Computed values

RPBE//rev-vdW-DF2 gives CH₃O adsorbed on the N/Ti-terminated TiN(100) surface (remark: the same calculation in rev-vdW-DF2 missed its lab check) a formation energy relative to CH₄(g), H₂O(g) and H₂(g) of 0.55 eV.
HSE06-D3(BJ)//r2SCAN+rVV10 gives the reaction [C6H4N3]* + MoO2Cl2 → Cl* + [C6H4N3]MoO2Cl at a full inhibitor layer of benzotriazole (bound by benzotriazole + OH* → C6H4N3* + H2O; 3.6 per nm²) on amorphous Al2O3 with 7.2 OH per nm² (1.11 nm² cell) (remark: not checked against measurements; from a constrained structure, not a true saddle; one patch of a glass that a learned potential made; the slab has a lower form; the top may be a constrained point on the way into the layer) an energy of the transition state with respect to the separated reactants of 1.50 eV and an activation barrier from the adsorbed state of 2.10 eV.
optB88-vdW//rev-vdW-DF2 gives Al(CH3CH(CH2)CH3)Cp adsorbed on Al/Ni-terminated NiAl(110) (remark: the same calculation in rev-vdW-DF2 missed its lab check) a formation energy E_f with respect to solid aluminum and gaseous CH₄ and H₂ of 6.78 eV.
r2SCAN gives an unsupported (0001) film with a thickness of 4.97 nm, made of Os [No. 194] (23 ML thick) a N(E_F) of 0.666 states/(eV atom).
r2SCAN gives S at the Al site in the (111)-oriented Al₃Sc/TiN coincidence-lattice interface with Ti-terminated TiN (solute coverage 1 atom per 0.87 nm², 1:4 coincidence cell, 0° rotation, TiN strained -3.4% and -3.4%) (remark: this method missed its lab check; an idealized interface, with no sites tried inside the TiN; the conductor would break within itself first) a free-surface minus interface segregation energy per solute atom (Rice-Wang, negative = embrittling), with the solute on the TiN fracture surface of -2.31 eV and a change in ideal work of separation per unit area on solute segregation, solute remaining on the TiN surface of -0.43 J/m^2.
transition-state theory on rev-vdW-DF2//r2SCAN+rVV10 predicts that the reaction Hf(NEtMe)4 → C12H31HfN4* + H* (by C-H scission; Hf(NEtMe)4 = tetrakis(ethylmethylamido)hafnium) at a full inhibitor layer of acetylacetone (enol) (bound by Hacac → C5H7O2* + ½ H2; 2.7 per nm²) on bare (110) face of tungsten (lateral cell area 1.48 nm², under 10 Pa of gas) (remark: not checked against measurements; a product has no bond to the surface, and might desorb; assumes that the H is carried off; with estimated vibrations) has a log10(r_net / s⁻¹) per site at 150 °C, competing reactions neglected of -22.4, a log10(r_net / s⁻¹) per site at 250 °C, competing reactions neglected of -19.5 and a log10(r_net / s⁻¹) per site at 350 °C, competing reactions neglected of -17.5.
optB88-vdW//r2SCAN+rVV10 gives tetrakis(dimethylamido)hafnium adsorbed on Mo(110) with a (2×1) array of threefold-coordinated O adatoms at a coverage of 0.5 ML (supercell area of 1.12 nm²) (remark: not checked against measurements; the adsorbed molecule has a nearly broken bond) an adsorption energy of the intact molecule, negative when bound of -3.05 eV.
r2SCAN+rVV10 predicts that Dy-doped tetragonal (P42/nmc) HfO₂ with Dy on 12.5% of cation sites and compensating vacancies on 3.12% of O sites (0 GPa, Hf₂₈Dy₄O₆₂ quasirandom supercell, single configuration) (remark: the tetragonal cell is distorted, and is tetragonal only on average) has an effective coordination number of dysprosium of 7.8, a mean bond length at Dy sites of 2.344 angstrom, an effective coordination number of hafnium of 6.7, a mean bond length at Hf sites of 2.135 angstrom, an effective coordination number of oxygen of 3.4 and a mean bond length at O sites of 2.154 angstrom.
ωB97M-V//ωB97X-D3(BJ) predicts that the gas-phase dissociative electron attachment e⁻ + SiH3(NMe2) → SiH2(NMe2) + H⁻ (remark: not checked against measurements) has a thermodynamic energy threshold E_thr at 0 K of 3.02 eV.
rev-vdW-DF2//r2SCAN+rVV10 gives the reaction HfCp2Cl2 → Hf(C5H5)2Cl* + Cl* (HfCp2Cl2 = dichlorobis(cyclopentadienyl)hafnium) at a full inhibitor layer of butanethiol (bound by BuSH → C4H9S* + ½ H2; 5.7 per nm²), less one molecule per cell, on bare (0001) face of ruthenium (supercell area of 1.57 nm²) (remark: not checked against measurements; a product has no bond to the surface, and might desorb) a reaction energy with the products still adsorbed, referenced to the separated reactants of 0.54 eV.
optB88-vdW//rev-vdW-DF2 predicts that the reaction TiCpCl2* + AlH(CH3)2Cl* → TiHCpCl2* + Al(CH3)2Cl* on Al-terminated Al3Ti(110) (remark: this method puts whole depositions too far uphill; an adsorbate has partly split) has a reaction energy E_rxn, non-interacting separate adsorbates of 0.08 eV.
PBEsol ΔSCF on r2SCAN+rVV10 geometries gives an O atom (in C4H13N2OTi; bonded to H and Ti; accepting an H bond from O) of the adsorbed product of the step O-Ti(NMe2)3* + H2O → O-Ti(NMe2)2(OH)* + HNMe2 (earlier: Ti(NMe2)4 binds at O-H and loses NMe2 as HNMe2) on (001)-oriented anatase TiO₂ after surface hydroxylation (4.7 × 10¹⁴ terminal OH groups/cm²) (adsorption density 0.78 nm⁻²) (remark: not checked against measurements; the real surface's full reconstruction is left out; the product may have lower forms) an O 1s binding energy shift relative to O bonded to 2 H in gas-phase H₂O of -2.98 eV.
LAK ΔSCF on r2SCAN geometries gives an O atom (neighbours Zn at 2.00 Å (which has 4 O), Zn at 2.01 Å (4 O), In at 2.09 Å (5 O), In at 2.25 Å (6 O)) in amorphous ternary oxide containing indium and zinc in a mole ratio of 1 to 1 (defect-free quenched configuration #4) (remark: not checked against measurements; a learned potential made the glass) an O 1s BE shift vs. mean O BE of the defect-free film of 0.07 eV.
HISS gives interstitial Ir in monoclinic HfO2 [P21/c] (net spin 0 μB at charge +1 and 1 μB at charge 0) (remark: one charge is never the lowest (negative U); such values missed their lab check) a lattice relaxation energy in charge state +1, starting from the relaxed structure of charge state 0 of 2.17 eV, a S (q = +1, from the q = 0 geometry) of 86, an accepting-mode phonon energy ħΩ for charge state +1, along the +1/0 configuration coordinate of 23 meV, a lattice relaxation energy in charge state 0, starting from the relaxed structure of charge state +1 of 0.67 eV, a S (q = 0, from the q = +1 geometry) of 23 and an accepting-mode phonon energy ħΩ for charge state 0, along the +1/0 configuration coordinate of 19 meV.
rev-vdW-DF2 predicts that the band of the N-H stretch of weakly hydrogen-bonded NH bonded to two Si (mixed with the antisymmetric N-H stretch of NH2 bonded to Hf and Si; one mode per cell) at the reacting site after the step N-H* + Hf(NEtMe)4 → N-Hf(NEtMe)3* + HNEtMe on (0001) surface of β-Si₃N₄ bearing 6.0 NH₂ and 6.0 NH per square nanometer (simulation cell of 1.5 nm²) (remark: the product may have lower forms) has a mean bond distance of the stretching bonds of 1.022 angstrom.
ωB97M-V//r2SCAN+rVV10 predicts that the reaction OH* + EtSH → SEt* + H2O (EtSH = ethanethiol) on SiOCH, modeled as methylated amorphous SiO₂ with 2.8 Si-CH₃ and 1.4 OH per nm² (supercell area of 1.45 nm²) (remark: not checked against measurements; one patch of a glass that a learned potential made; the slab may have a lower form) has a reaction energy with the products still adsorbed, referenced to the separated reactants of 0.03 eV, an overall energy change of reaction from isolated reactants to isolated products of 0.36 eV and a desorption energy E_des of the gas-phase product of 0.33 eV.
r2SCAN+rVV10 gives the reaction SiCl4(g) → SiCl3* + Cl* (dissociative adsorption) at two neighbouring atoms of a step's edge (bare Si and bare Si) on otherwise H-terminated 4H-SiC(0001̄) with bilayer steps (surface supercell of 2.62 nm²) a new Si-Si bond length in the product of 2.47 angstrom and a Cl-Si bond length of the newly formed bond in the product of 2.10 angstrom.
HSE06 gives two H sitting in one O vacancy of amorphous In-Zn oxide having In:Zn = 1:3 (mean over sites, Fermi level at the conduction band minimum, against ½O₂ and ½H₂) (remark: a learned potential made the glass; not checked against measurements) an E_form, charge state +2 of 2.12 eV and an E_form, charge state 0 of 3.73 eV.
optB86b-vdW on r2SCAN geometries predicts that interstitial Ru in TiSi2 [Fddd] (remark: not checked against measurements) has a solution energy of Ru relative to bulk Ru of 2.37 eV.
ωB97X-D3(BJ) gives gaseous SiMe2(OSiH3) (name: dimethyl(siloxo)silicon) a centre-to-ligand Si–C distance of 1.871 angstrom, a centre-to-ligand Si–O distance of 1.655 angstrom, a C-Si-C angle (at the central atom) of 111 degrees, a smallest C-Si-O angle (at the central atom) of 107 degrees and a largest C-Si-O angle (at the central atom) of 109 degrees.
HSE06 on r2SCAN+rVV10 geometries predicts that Y substituting for Zr at the 180° domain wall on (100) in ferroelectric orthorhombic (Pca2_1) ZrO₂ (tetragonal mode preserved across the wall, polar layers in registry, charge state -1, defect at (0, 0, 0) in the nonpolar parent cell, one defect per 51 Å² of wall) (remark: not checked against measurements; the fixed cell favours places midway through a step; uncorrected for its images' field, which can attract the wall) has a defect binding energy at the domain wall, where positive values favour binding of 0.063 eV.
r2SCAN on r2SCAN+rVV10 geometries gives the reaction Si-O + H2O → Si-OH + H-O of one molecule with one Si-O bond in amorphous HfSiO4 (at one 1.59 Å bond picked for a low transition state, with the attacked Si bonded to 4 O, and the leaving O to 1 Si and 1 Hf at an angle of 117° to the bond) (remark: not checked against measurements; a learned potential made the glass; other bonds change too; the search is unsure in glasses with a metal) a pre-reactive complex energy relative to the separated reactants (free molecule and empty glass) of -1.55 eV.
r2SCAN-D4//ωB97X-D3(BJ) gives the gas-phase ion-pair formation e⁻ + MoO(OMe) → Mo(OMe)⁺ + O⁻ + e⁻ (remark: not checked against measurements) a thermodynamic energy threshold E_thr at 0 K of 12.47 eV.
rev-vdW-DF2 with HSE06 band edges gives the Y_W defect in 2H-WS₂ [No. 194] (chemical potentials referenced to the elemental phases) (remark: not checked against measurements) a formation energy with the Fermi level at midgap of 0.02 eV and a q minimizing the formation energy E_f(q) at E_F = E_g/2 above the VBM of -1 e.